DFT (r2SCAN) gives RuSiAsP (space group Pnma) a shear modulus of 116 GPa and a Young's modulus of 278 GPa.

DFT (r2SCAN) gives Li2TaO3 (space group Immm) a density of 7.38 g/cm³, an energy above competing phases of 100 meV/atom, a cohesive energy of 5.84 eV/atom and a states at Fermi level of 0.18 per eV per atom.

DFT (r2SCAN) gives Li2SrRuSi (space group P4/nmm) an elongation of the equilibrium shape of 1, a flatness of the equilibrium shape of 3.29, a share of the equilibrium shape on its main form of face of 63 %, a mean surface energy of the equilibrium shape of 0.54 J/m², a formation energy of a 5 nm particle of -0.246 eV per atom and a sphericity of the equilibrium shape of 0.72.

DFT (r2SCAN) gives the (001) facet of Ca17CuMo5ReO36 (space group P1) a surface energy of 1.01 J/m².

DFT (r2SCAN) predicts that NaSc2Ti6Mo2N11 (space group R-3m) has a bulk modulus of 243 GPa.

DFT (r2SCAN) gives La2Si3O9 (space group P63/m) a net magnetic moment of 0.00 μB per atom.

DFT (PBEsol) gives La5CuSb3 (space group P63/mcm) a density of 7.22 g/cm³, an energy above competing phases of 21 meV/atom and a states at Fermi level of 1.16 per eV per atom.

hybrid DFT (HSE06) gives MgGaSbTe (space group R3m) a calculated band gap of 1.10 eV.

PET-MAD corrected by r2SCAN, by classical dynamics predicts that CuThNS (space group R-3m) (element: Cu, temperature: 600, vacancies: 4) has a log10 of Cu's tracer diffusion coefficient (or its upper limit) at 600 K with 4% of its sites empty, in dynamics under a potential corrected by DFT of -6.47 cm²/s, a log10 of Cu's ionic conductivity (or its upper limit) at 600 K with 4% of its sites empty, in dynamics under a potential corrected by DFT of -1.43 S/cm and an activation energy of Cu's diffusion with 4% of its sites empty, in dynamics under a potential corrected by DFT of 0.33 eV.

DFT (r2SCAN) gives NaSr5Mn6O18 (space group P63) a net magnetic moment of 0.00 μB per atom.

DFT (r2SCAN) gives LiLu2Te4 (space group R-3m) a net magnetic moment of 0.00 μB per atom.

r2SCAN+D4 gives MoBTe3 (space group P-3m1) a density of 6.79 g/cm³ and an energy above competing phases of 107 meV/atom.

DFT (r2SCAN) predicts that V3B4S (space group P-6m2) has a formation energy of -0.83 eV per atom.

DFT (r2SCAN) predicts that TiTaWC3 (space group P3m1) has a volume of 10.5 Å³ per atom.

DFT (r2SCAN) gives Y3Ga2 (space group P4/mbm) a bulk modulus of 65 GPa.

r2SCAN+rVV10 predicts that the (110) facet of In3GaN4 (space group Pmn21) has a surface energy of 1.80 J/m².